Calculated properties

compound, space group, functional, shear modulus G [GPa], modulus of elasticity [GPa], Poisson coefficient, theoretical density [g/cc], bulk modulus of elasticity [GPa], universal anisotropy index (5G_V/GR + KV/KR − 6)
C8H18MnN16O6, P-1, r2SCAN+rVV10, 11.0, 28.9, 0.31, 1.79, 19.2, 6.6